Calculated properties

AlH(CH3)2(ads) → Al(CH3)2(ads) + H(ads) on acac-precovered (2.4 nm⁻²) Al/Ni-terminated NiAl(110), 1.64 nm² cell, acac: acetylacetonate by rev-vdW-DF2 => transition-state Al–H bond length for the bond being broken 2.17 Å, rigid-slab imaginary frequency at the first-order saddle point, given as a positive number 300 cm^-1, transition-state net Bader charge of the adsorbate 0.17 e, ZPE correction to the forward barrier -0.04 eV